First-principles data

Compound  Space group  System  Theory  Remark  Result
triclinic ordered GeSe₀.₂₅S₀.₇₅  No. 2  Cr_Ge, ordered alloy, Wyckoff position 2i with 2 S and 1 Se neighbors at an average distance of 2.48 Å  r2SCAN+rVV10  this charge state isn't settled  Bader charge of the Cr atom (defect charge -2) 1.01 e
gas-phase oxidative addition RhCp + PH3 → RhH(PH2)Cp  -  -  ωB97X-D3(BJ)  -  reaction entropy at 298 K and 1 bar -148.5 J/(mol K); zero-point contribution to the reaction enthalpy 8.9 kJ/mol
monoclinic hafnia  No. 14  Zr_Hf–N_O complex, charge -1, on the O site with 4 Hf at 2.14 to 2.25 Å, atom: Zr with 6 O at 2.06 to 2.28 Å and 1 N at 2.17 Å, part of the defect  PBEsol ΔSCF on r2SCAN geometries  such values missed their lab check, which had only other elements  core-level Zr 3d binding-energy shift (relative to Zr on Hf's site at charge 0) -0.64 eV
Ta at the Σ3 (111)[1-10] symmetric tilt grain boundary (coherent twin) in fcc Ir  -  substituting for Ir, 1.3 solute atoms per nm²  LAK + Landauer transport  the same calculation in r2SCAN missed its lab check on pure metals' clean boundaries; may not be converged  specific resistance added to the clean boundary's 0.0913 fΩ m²; specific resistance 0.191 fΩ m²; mean electron reflection probability 26.2 %; Landauer conductance per area 1.373 ×10¹⁵ S/m²
MgZnO₂ (Pmc21) with 6.25% of the Zn sites occupied by Sb (1.3×10²¹ cm⁻³)  -  ordered alloy host, neutral periodic dopants, undoped r2SCAN lattice kept, Wyckoff site symmetry m, no SOC  HSE06 on r2SCAN geometries  this method missed its lab check; another form is close in energy, and other methods may prefer it  rise of the absorption edge (undoped host with as many electrons in rigid bands) 1.117 eV; optical effective mass (undoped host with as many electrons in rigid bands) 0.488 m_e; unscreened plasma energy (undoped host with as many electrons in rigid bands) 1.93 eV
zircon (ZrSiO₄)  -  Va_O–N_O complex, charge +2, spin 1/2, about Cs symmetry, nucleus: Zr with 6 O at 2.01 to 2.22 Å and 1 N at 2.28 Å, 2.28 Å from the atom with the most spin  DD-PBE0 on HSE06 geometries  the isotropic part is numerically unsure by about 3 MHz; the isotropic part lacks core polarization  isotropic ⁹¹Zr hyperfine coupling a 10.5 MHz
β-Si3N4(0001) with 6.0 NH2 and 6.0 NH per nm²  -  reaction N-Al(NH2)(OiPr)* + NH3 → N-Al(NH2)2* + iPrOH (co-reactant's ligand exchange; following N-H* + AlMe2(OiPr) → N-AlMe(OiPr)* + CH4 and then N-AlMe(OiPr)* + NH3 → N-Al(NH2)(OiPr)* + CH4; the grafted Al is bonded to one N and two NH2 of the surface), 1.50 nm² cell  r2SCAN+rVV10  not checked against measurements; includes a rearrangement of the surface; other bonds change too  adsorption energy before reaction (negative if bound) -0.55 eV
layered hexagonal (held flat) AlN with Hf on 6.25% of the cation sites and compensating vacancies on 2.08% of the cation sites  -  clamped to the wurtzite phase's (0001) plane at +3% biaxial strain, one quasi-random Al44Hf3N48 cell  r2SCAN+rVV10  -  volume per cation site 19.55 Å³; c/a ratio 1.337; mean in-plane stress (positive if tensile) -11.6 GPa